First-principles data

Compound & Symmetry & Method & Remark & Result \\
\hline
In2SnBi & Pmmn & r²SCAN+rVV10 & - & elastic constant C11 92.0 GPa; elastic constant C12 16.7 GPa; elastic constant C13 50.3 GPa; elastic constant C22 127 GPa; elastic constant C23 13.5 GPa; elastic constant C33 84.0 GPa \\
SrCaAu₂As₂ & P-3m1, No. 164 & r²SCAN & - & elastic constant C11 153 GPa; elastic constant C12 74.0 GPa; elastic constant C13 26.5 GPa; elastic constant C33 83.6 GPa; elastic constant C44 26.9 GPa; elastic constant C14 5.4 GPa \\
BaMgCr₂O₈ & P-3m1, No. 164 & r²SCAN & - & elastic constant C11 118 GPa; elastic constant C12 57.3 GPa; elastic constant C13 39.6 GPa; elastic constant C33 85.3 GPa; elastic constant C44 29.4 GPa; elastic constant C14 10.0 GPa \\
zinc orthoborate & P-1, No. 2 & r²SCAN & - & elastic constant C45 -14.6 GPa; elastic constant C46 -2.1 GPa; elastic constant C56 0.2 GPa \\
Mn4Rh2As3 & Amm2 & r²SCAN & - & elastic constant C11 158 GPa; elastic constant C12 86.9 GPa; elastic constant C13 67.0 GPa; elastic constant C22 216 GPa; elastic constant C23 85.8 GPa; elastic constant C33 172 GPa \\
Co₃Ir₅ & Cmmm, No. 65 & r²SCAN & - & elastic constant C44 206 GPa; elastic constant C55 209 GPa; elastic constant C66 206 GPa \\
ordered InTe₀.₅S₂.₅ & P1, No. 1 & r²SCAN+rVV10 & - & elastic constant C45 -1.3 GPa; elastic constant C46 -3.6 GPa; elastic constant C56 0.2 GPa \\
Ni₂CoTi₃(PO₄)₆ & P1, No. 1 & r²SCAN+U & - & elastic constant C45 -2.7 GPa; elastic constant C46 0.2 GPa; elastic constant C56 2.1 GPa \\
TaFeGa & Imma, No. 74 & r²SCAN & - & elastic constant C11 395 GPa; elastic constant C12 95.8 GPa; elastic constant C13 95.5 GPa; elastic constant C22 338 GPa; elastic constant C23 127 GPa; elastic constant C33 332 GPa \\
ZrCu2Zn3 & P6/mmm & r²SCAN & - & elastic constant C11 222 GPa; elastic constant C12 92.5 GPa; elastic constant C13 75.4 GPa; elastic constant C33 255 GPa; elastic constant C44 72.8 GPa \\
Zr₂CoRhBi₂ & Pm, No. 6 & r²SCAN & - & elastic constant C44 68.7 GPa; elastic constant C55 68.4 GPa; elastic constant C66 60.3 GPa; elastic constant C15 8.8 GPa; elastic constant C25 -7.9 GPa; elastic constant C35 0.2 GPa \\
FeRh4Zn3 & Pmmm & r²SCAN & - & elastic constant C44 55.3 GPa; elastic constant C55 115 GPa; elastic constant C66 113 GPa \\
Ti₆In₂Si & P-62m, No. 189 & r²SCAN & - & elastic constant C11 172 GPa; elastic constant C12 77.8 GPa; elastic constant C13 78.8 GPa; elastic constant C33 136 GPa; elastic constant C44 66.5 GPa \\
Na3B3O5(OH)2 & Pnma & r²SCAN & - & elastic constant C44 8.0 GPa; elastic constant C55 38.1 GPa; elastic constant C66 23.8 GPa \\
Ba₂Ni₃F₁₀ & C2/m, No. 12 & r²SCAN+U & - & elastic constant C11 151 GPa; elastic constant C12 61.4 GPa; elastic constant C13 55.2 GPa; elastic constant C22 127 GPa; elastic constant C23 61.1 GPa; elastic constant C33 107 GPa \\
copper hydroxyfluoride & P2₁/c, No. 14 & r²SCAN+rVV10 & - & elastic constant C44 41.5 GPa; elastic constant C55 28.3 GPa; elastic constant C66 15.3 GPa; elastic constant C15 18.8 GPa; elastic constant C25 -2.1 GPa; elastic constant C35 -14.5 GPa \\
BaRh2AsP & I4mm & r²SCAN & - & elastic constant C11 166 GPa; elastic constant C12 61.3 GPa; elastic constant C13 60.2 GPa; elastic constant C33 112 GPa; elastic constant C44 36.5 GPa; elastic constant C66 82.0 GPa \\
Ag₃MnF₇ & Cm, No. 8 & r²SCAN+U & - & elastic constant C11 84.3 GPa; elastic constant C12 54.6 GPa; elastic constant C13 47.8 GPa; elastic constant C22 83.0 GPa; elastic constant C23 44.6 GPa; elastic constant C33 67.8 GPa \\
ScMgNb & P4/nmm, No. 129 & r²SCAN & - & elastic constant C11 127 GPa; elastic constant C12 41.5 GPa; elastic constant C13 50.2 GPa; elastic constant C33 72.0 GPa; elastic constant C44 38.1 GPa; elastic constant C66 49.3 GPa \\
C₃H₃AgN₂O₃S & P2₁/c, No. 14 & r²SCAN+rVV10 & - & elastic constant C44 13.8 GPa; elastic constant C55 22.2 GPa; elastic constant C66 8.2 GPa; elastic constant C15 2.4 GPa; elastic constant C25 9.9 GPa; elastic constant C35 37.6 GPa \\
Mn₂TaTe₆ & C2/m, No. 12 & r²SCAN+rVV10 & - & elastic constant C11 42.4 GPa; elastic constant C12 27.5 GPa; elastic constant C13 20.8 GPa; elastic constant C22 73.9 GPa; elastic constant C23 15.0 GPa; elastic constant C33 70.9 GPa \\
InTeF & P2₁/m, No. 11 & r²SCAN+rVV10 & - & elastic constant C46 1.1 GPa \\
Nd₂Ni₂In & P4/mbm, No. 127 & r²SCAN & - & elastic constant C11 107 GPa; elastic constant C12 59.4 GPa; elastic constant C13 63.2 GPa; elastic constant C33 105 GPa; elastic constant C44 44.1 GPa; elastic constant C66 39.9 GPa \\
MgMnVS₄ & Imm2, No. 44 & r²SCAN & - & elastic constant C44 39.9 GPa; elastic constant C55 38.8 GPa; elastic constant C66 9.4 GPa \\
brannerite-type copper metavanadate & C2/m, No. 12 & r²SCAN & elastically unstable & elastic constant C11 145 GPa; elastic constant C12 76.5 GPa; elastic constant C13 33.2 GPa; elastic constant C22 238 GPa; elastic constant C23 74.4 GPa; elastic constant C33 93.2 GPa \\
Mg2In3Ga2 & P-1 & r²SCAN & - & elastic constant C45 -3.9 GPa; elastic constant C46 -0.2 GPa; elastic constant C56 2.8 GPa \\
MgAg₄Au₅ & P4/mmm, No. 123 & r²SCAN & elastically unstable & elastic constant C11 108 GPa; elastic constant C12 119 GPa; elastic constant C13 113 GPa; elastic constant C33 147 GPa; elastic constant C44 44.2 GPa; elastic constant C66 65.4 GPa \\
Ni₅Rh₂Pt₅ & C2/m, No. 12 & r²SCAN & - & elastic constant C44 133 GPa; elastic constant C55 113 GPa; elastic constant C66 131 GPa; elastic constant C15 0.2 GPa; elastic constant C25 6.8 GPa; elastic constant C35 -0.6 GPa \\
W₄Mn & I4/m, No. 87 & r²SCAN & - & elastic constant C11 402 GPa; elastic constant C12 164 GPa; elastic constant C13 182 GPa; elastic constant C33 395 GPa; elastic constant C44 118 GPa; elastic constant C66 106 GPa \\
Li₄Zn(NH₂)₆ & C222₁, No. 20 & r²SCAN & - & elastic constant C11 37.8 GPa; elastic constant C12 11.0 GPa; elastic constant C13 9.9 GPa; elastic constant C22 61.8 GPa; elastic constant C23 12.1 GPa; elastic constant C33 40.0 GPa \\
La5Sb4Te & Immm & r²SCAN+rVV10 & - & elastic constant C44 20.7 GPa; elastic constant C55 63.8 GPa; elastic constant C66 20.9 GPa \\
PtIrS₄ & C2/m, No. 12 & r²SCAN+rVV10 & - & elastic constant C11 97.1 GPa; elastic constant C12 38.2 GPa; elastic constant C13 58.1 GPa; elastic constant C22 223 GPa; elastic constant C23 78.8 GPa; elastic constant C33 143 GPa \\